[HSE06-D3(BJ)//r2SCAN+rVV10] otherwise clean Si(001)-2×1, reaction CH3* + H* → CH4(g) (recombinative desorption) at neighbouring atoms of two dimers in one row (Si-CH3 and Si-H), 2.36 nm² cell (remark: not checked against measurements): reaction energy to the separated products = 1.67 eV, surface reaction energy excluding product desorption = 1.44 eV, energy of desorption of the gaseous product = 0.23 eV
[RPBE//rev-vdW-DF2] surface reaction CCHCHCHC(ads) + O(ads) → CCHCCHC(ads) + OH(ads) on Co(0001) (remark: not checked against measurements): reaction energy relative to isolated adsorbed species, without coadsorbate interactions = 1.25 eV
[r2SCAN+rVV10//rev-vdW-DF2] *MoO₂F → *MoO₂ + *F over Mo(111) (remark: this method puts whole depositions too far uphill): reaction energy relative to isolated adsorbed species, without coadsorbate interactions = 0.37 eV
[r2SCAN+rVV10//rev-vdW-DF2] reaction Ru(PhEt)(chd)* → Ru(cyclo[C(CHCH3)CHCHCHCHCH])(chd)* + H* on Ru(0001), PhEt: ethylbenzene, chd: 1,3-cyclohexadiene (remark: this method puts whole depositions too far uphill): reaction energy relative to isolated adsorbed species, without coadsorbate interactions = -2.93 eV
[rev-vdW-DF2] the reaction Ti(CH3)2* + H* → Ti(CH3)* + CH4* on N/Ti-terminated TiN(100) (remark: this method puts whole depositions too far uphill): reaction energy relative to isolated adsorbed species, without coadsorbate interactions = 0.35 eV
[r2SCAN+rVV10] non-crystalline SiCN hydrogenated to 39 at.% H (cell formula Si₃₆N₂₂C₂₈H₅₄), reaction Si-H + HF → Si-F + H2 of one molecule with one Si-H bond, at one 1.5 Å bond picked as typical, with the attacked Si bonded to 1 H, 1 N and 2 C, and the leaving H to 1 Si (remark: this method missed its lab check on reaction energies; the glass is a bond-switching model): reaction energy E_rxn (w.r.t. the isolated molecule and bare glass, by-product outgassed, negative if downhill) = -1.59 eV
[RPBE//rev-vdW-DF2] the reaction CH3CHCH2* → CH3CHCH* + H* on Si-terminated NiSi2(111) (remark: not checked against measurements): reaction energy relative to isolated adsorbed species, without coadsorbate interactions = 0.08 eV
[r2SCAN+rVV10] amorphous TiO2 with 4.1 OH per nm², reaction O-H* + HfCl4 → O-HfCl3* + HCl at a full inhibitor layer of 3-hexyne (bound by hexyne + H* → C6H11*; 2.7 per nm²), less one molecule per cell,, 1.46 nm² cell (remark: not checked against measurements; one patch of a glass that a learned potential made): adsorbed-product state energy with respect to the isolated reactants = -1.27 eV